| crystal | system | method | remark | quadrupole coupling C_Q of ⁷¹Ga [MHz] |
|---|---|---|---|---|
| amorphous indium-gallium oxide (1:5 In:Ga) | Ga atom (bonded to 4 O; 3.87 Å from the defect) at interstitial H (charge -1; as H on metal; nearest metals Ga at 1.5 Å, In at 2.5 Å, Ga at 2.8 Å, Ga at 2.9 Å and Ga at 3.2 Å) | LAK on r²SCAN geometries | such values missed their lab check; a learned potential made the glass; usually not the lowest form at this charge | -24.1 |